1. CuNi4O5 in C2/m: r2SCAN+U crystallographic density Dx 6.82 g/cm^3, decomposition energy ΔEd (compound minus competing phases) 39 meV per atom
2. CuSbSe2 in P3m1: r2SCAN+rVV10 crystallographic density Dx 6.15 g/cm^3, decomposition energy ΔEd (compound minus competing phases) 46 meV per atom, cohesive energy 3.28 eV per atom
3. Lu4FeSbO10 in Pm, No. 6: r2SCAN+U crystallographic density Dx 8.60 g/cm^3, decomposition energy ΔEd (compound minus competing phases) 38 meV per atom
4. Fe4GaS8 in F-43m, No. 216: DFT (PBEsol) crystallographic density Dx 4.61 g/cm^3, decomposition energy ΔEd (compound minus competing phases) 153 meV per atom, DOS at EF 0.60 per eV per atom
5. NaFe4Sb12 in Im-3, No. 204: r2SCAN meta-GGA crystallographic density Dx 7.23 g/cm^3, decomposition energy ΔEd (compound minus competing phases) 37 meV per atom, cohesive energy 2.97 eV per atom, DOS at EF 0.35 per eV per atom
6. Ga2N in P21: r2SCAN meta-GGA crystallographic density Dx 6.04 g/cm^3, decomposition energy ΔEd (compound minus competing phases) 39 meV per atom, cohesive energy 3.89 eV per atom, DOS at EF 0.07 per eV per atom
7. MoCoPt2 in C2/m, No. 12: r2SCAN meta-GGA crystallographic density Dx 15.98 g/cm^3, decomposition energy ΔEd (compound minus competing phases) 34 meV per atom, cohesive energy 5.69 eV per atom, DOS at EF 0.63 per eV per atom
8. W2FePd in Pmm2, No. 25: r2SCAN meta-GGA crystallographic density Dx 15.14 g/cm^3, decomposition energy ΔEd (compound minus competing phases) 327 meV per atom, cohesive energy 5.91 eV per atom, DOS at EF 0.53 per eV per atom
9. Sc2Hf2Fe5Co3 in P-6m2: r2SCAN meta-GGA crystallographic density Dx 8.76 g/cm^3, decomposition energy ΔEd (compound minus competing phases) 40 meV per atom, cohesive energy 5.10 eV per atom, DOS at EF 0.72 per eV per atom
10. NaBaTi4VTcO14 in R3, No. 146: r2SCAN+U crystallographic density Dx 4.83 g/cm^3
11. GaRhO3 in R3c, no spin: r2SCAN+U crystallographic density Dx 7.22 g/cm^3
12. GaSn2Sb in P-42_1m, No. 113: r2SCAN+rVV10 crystallographic density Dx 5.63 g/cm^3, cohesive energy 3.26 eV per atom, DOS at EF 0.005 per eV per atom
13. Sc3TiMnP5 in P6_3/mmc, No. 194: r2SCAN+rVV10 crystallographic density Dx 3.76 g/cm^3, decomposition energy ΔEd (compound minus competing phases) 57 meV per atom, cohesive energy 5.23 eV per atom, DOS at EF 0.31 per eV per atom
14. wurtzite InP: r2SCAN+rVV10 crystallographic density Dx 4.75 g/cm^3, cohesive energy 3.44 eV per atom [experiment: InP (F-43m): cohesive energy = 3.48 eV per atom; InP (cubic, F-43m): density = 4.81 g/cm³ (300 K)]
15. Nb6NiCu in Pm-3, No. 200: r2SCAN meta-GGA crystallographic density Dx 8.58 g/cm^3, decomposition energy ΔEd (compound minus competing phases) 65 meV per atom, cohesive energy 5.89 eV per atom, DOS at EF 1.29 per eV per atom
16. GeV3OS4 in P-1, No. 2: r2SCAN+rVV10 crystallographic density Dx 4.13 g/cm^3, decomposition energy ΔEd (compound minus competing phases) 149 meV per atom, cohesive energy 4.99 eV per atom
17. BaZnSbTe4 in Pccm, No. 49: r2SCAN meta-GGA crystallographic density Dx 5.12 g/cm^3, decomposition energy ΔEd (compound minus competing phases) 45 meV per atom, cohesive energy 2.95 eV per atom
18. ReCoCu2AuGe in Cm, No. 8: r2SCAN meta-GGA crystallographic density Dx 12.87 g/cm^3, decomposition energy ΔEd (compound minus competing phases) 78 meV per atom, cohesive energy 4.54 eV per atom, DOS at EF 0.38 per eV per atom
19. AlCr3S4 in Pm-3m: r2SCAN meta-GGA crystallographic density Dx 3.97 g/cm^3, decomposition energy ΔEd (compound minus competing phases) 131 meV per atom, cohesive energy 4.07 eV per atom, DOS at EF 0.32 per eV per atom
20. BiScSnO5 in P2_1/c, No. 14: r2SCAN+rVV10 crystallographic density Dx 7.34 g/cm^3, decomposition energy ΔEd (compound minus competing phases) 10 meV per atom, cohesive energy 5.45 eV per atom
21. Mn2IrH6 in R-3m, No. 166: r2SCAN meta-GGA crystallographic density Dx 7.14 g/cm^3, decomposition energy ΔEd (compound minus competing phases) 29 meV per atom, cohesive energy 3.17 eV per atom, DOS at EF 0.28 per eV per atom
22. CaFeScO4 in Pnma, No. 62: r2SCAN+U crystallographic density Dx 4.34 g/cm^3, decomposition energy ΔEd (compound minus competing phases) 13 meV per atom
23. ZrGe2N4 in R-3m, No. 166: r2SCAN meta-GGA crystallographic density Dx 5.68 g/cm^3, decomposition energy ΔEd (compound minus competing phases) 104 meV per atom, cohesive energy 5.26 eV per atom
24. Sn3S5 in P6_3/mmc, No. 194: r2SCAN+rVV10 crystallographic density Dx 4.48 g/cm^3, decomposition energy ΔEd (compound minus competing phases) 317 meV per atom, cohesive energy 3.43 eV per atom, DOS at EF 0.53 per eV per atom
25. TiSi2O5 in P1, No. 1: r2SCAN meta-GGA crystallographic density Dx 2.89 g/cm^3, decomposition energy ΔEd (compound minus competing phases) 71 meV per atom, cohesive energy 6.44 eV per atom, DOS at EF 0.03 per eV per atom
26. Zr3Se5 in P-1, No. 2: r2SCAN+rVV10 crystallographic density Dx 5.78 g/cm^3, decomposition energy ΔEd (compound minus competing phases) -1 meV per atom, cohesive energy 5.52 eV per atom, DOS at EF 0.34 per eV per atom
27. Bi3GaTe6 in P21/c: r2SCAN+rVV10 crystallographic density Dx 7.01 g/cm^3, decomposition energy ΔEd (compound minus competing phases) 7 meV per atom, cohesive energy 2.86 eV per atom
28. Mg2P2O6·10H2O in P-1, No. 2: r2SCAN+rVV10 crystallographic density Dx 1.82 g/cm^3, decomposition energy ΔEd (compound minus competing phases) 39 meV per atom, cohesive energy 4.05 eV per atom
29. Li2Co2NiRh3 in P-6m2: DFT (PBEsol) crystallographic density Dx 8.47 g/cm^3, DOS at EF 0.88 per eV per atom
30. MgHfMn2 in I4/mmm, No. 139: r2SCAN meta-GGA crystallographic density Dx 7.29 g/cm^3, decomposition energy ΔEd (compound minus competing phases) 252 meV per atom, cohesive energy 3.52 eV per atom, DOS at EF 0.50 per eV per atom
31. Ba3Sn2 in P4_32_12, No. 96: r2SCAN meta-GGA crystallographic density Dx 5.36 g/cm^3, decomposition energy ΔEd (compound minus competing phases) -3 meV per atom, cohesive energy 3.33 eV per atom
32. NbVCo in Imma, No. 74: DFT (PBEsol) crystallographic density Dx 8.36 g/cm^3, decomposition energy ΔEd (compound minus competing phases) 22 meV per atom, DOS at EF 1.27 per eV per atom